The P–Sc complex (PC–ScSi) in 4H-silicon carbide (4H host, +1 charge state, spin-1/2 center at quasi-cubic C and Si sites, symmetry close to Cs) was studied in PBEsol on HSE06 geometries, where its total spin-up minus spin-down population of the C atoms equals 0.83 electrons, its total spin-up minus spin-down population of the P atoms equals 0.01 electrons, its total spin-up minus spin-down population of the Sc atoms equals 0.08 electrons and its total spin-up minus spin-down population of the Si atoms equals 0.08 electrons.